First-principles data

Within TASK, rock-salt CaSe in Fm$\bar{3}$m (biaxially strained by -3% in the (001) plane) is found to have a hole eff. mass (directional harmonic avg.) of 0.451 m₀. Within DFT (r2SCAN), TaRhCo2 in P4/mmm is found to have an atomic volume of 12.7 Å3/atom. Within rev-vdW-DF2, cubic intermetallic LiIrIn$_2$ in Fm$\bar{3}$m is found to have a density of electronic states g(E) within roughly 0.2 eV on either side of the Fermi level of 0.382 states/eV per atom, a Fermi velocity averaged over the Fermi surface of 8.716 10⁵ m/s, a G$_{Hill}$ of 36.94 GPa, an aggregate Young's modulus Y (VRH) of 99.20 GPa, an elastic tensor component C$_{11}$ of 125.2 GPa and an elastic tensor component C$_{12}$ of 95.29 GPa. antifluorite Mg2Ge in Fm-3m was studied in DFT (PBEsol), where its atomic volume equals 21.4 Å3/atom. tetragonal ordered Al$_{0.5}$In$_{0.5}$P in P$\bar{4}$m2 was studied in DFT (PBE), where its atomic volume equals 23.4 Å3/atom. wurtzite GaN (-3% biaxial strain parallel to (0001), zero out-of-plane strain) was studied in HSE06@PBE, where its theoretical band gap E$_g$ equals 3.54 eV. Experiment gives unstrained GaN (wurtzite, P63mc) a band gap of 3.4 eV (at Γ). 2H-SiC was studied in DFT (PBEsol), where its unit cell dimension a equals 3.074 Å, its c equals 5.045 Å, its ρ$_{calc}$ equals 3.225 g cm⁻³, its ⟨d$_{NN}$⟩ equals 1.882 Å, its minimum first-shell coordination distance d$_{min}$ of Si equals 1.882 Å and its maximum distance from Si to its first-shell neighbors equals 1.896 Å. In the lab, SiC (P63mc) shows a = 3.08, c = 5.05 Å (2H (wurtzite)) and a density of 3.2 g/cm³ (2H wurtzite, single crystal, X-ray density, X-ray diffraction). antifluorite Rb$_2$Te in Fm$\bar{3}$m was studied in DFT (r2SCAN), where its m$_e$* equals 0.32 m₀.